Within B2GP-PLYP-D3(BJ)//ωB97X-D3(BJ), the gas-phase dissociative ionization e⁻ + tfac → CH3C(O)CHCCF3⁺ (as loosely held pieces) + O + 2 e⁻ (parent molecule: the neutral radical of the trifluoroacetylacetonato ligand) (remark: not checked against measurements) is found to have a thermochemical threshold energy at 0 K of 12.71 eV. Within rev-vdW-DF2, a substitutional Pt impurity at a lattice site 2.4 Å beneath the (111) surface of Al (remark: this method missed its lab check on pure metals) is found to have a substitution energy (Pt taken from solid Pt, Al returned to solid Al) of -1.76 eV. Within r2SCAN+rVV10//rev-vdW-DF2, the MoOCl4 adsorbate on Mo(321) (remark: the same calculation in rev-vdW-DF2 missed its lab check) is found to have an adsorption energy (negative if bound) of -7.59 eV and a formation energy (against Mo(s), HCl(g), H2O(g) and H2(g)) of -8.28 eV. Iron on the hafnium site in monoclinic HfO2 [P2_1/c] (net spin 6 μB at charge +2 and 5 μB at charge +1) was studied in DD-r2SCAN (remark: the same atoms are lower as another defect; the spin is unsure; the host also self-traps holes; from an extrapolated curve; such barriers missed their lab check, and real ones can be far lower), where its classical capture barrier from the configuration-coordinate curves (hole capture at charge +1) equals 0.04 eV and its Marcus capture barrier (hole capture at charge +1) equals 0.04 eV. Within r2SCAN+rVV10//PBE0-D3(BJ), the gas-phase reaction SiH2(CH3)2 → SiHCH3 + CH4 (remark: the same calculation in ωB97M-V missed its lab check on main-group barriers) is found to have an activation enthalpy at 298 K (one step) of 292.3 kJ/mol. Within r2SCAN+rVV10, an isolated slab with 8 metal-atom layers built from bulk ferroelectric Pca21 ZrO2 in the (101) orientation (polar axis c, with 2 × (O replaced by 2 F) on each face per 37 Å² cell) (remark: not checked against measurements; it may have no barrier to the lower form; only metastable) is found to have a mean bond length of F bound to 1 cation (at the polarization's negative face) of 1.89 Å, a mean Bader charge of F bound to 1 cation (at the polarization's negative face) of -0.66 e, a mean bond length of F bound to 2 cations (at the polarization's negative face) of 2.13 Å, a mean Bader charge of F bound to 2 cations (at the polarization's negative face) of -0.78 e, a mean bond length of F bound to 3 cations (at the polarization's negative face) of 2.37 Å and a mean Bader charge of F bound to 3 cations (at the polarization's negative face) of -0.78 e. a Si-centred dangling bond with O₂Si back-bonds near the interface of SiO2 grown on Si(110) (1.4 Å into the amorphous SiO2 from interface 1, total charge 0, reaction: Si-H + H′2 → Si-H′ + HH′) was studied in HSE06 + transition-state theory with a kT/h prefactor (remark: one path at one site in one model; this method missed its lab check), where its log10 of the zero-point-corrected forward rate per second (at 125 °C) equals -11.7, its log10 of the zero-point-corrected forward rate per second (at 400 °C) equals -1.4, its log10 of the zero-point-corrected reverse rate per second (at 125 °C) equals -17.9 and its log10 of the zero-point-corrected reverse rate per second (at 400 °C) equals -5.1. one V atom on a substrate-free 1H-TaS2 single layer with an isolated S vacancy in the upper atomic plane of S (at the transition state for passing through) was studied in rev-vdW-DF2, where its deformation energy of the sheet equals 3.94 eV.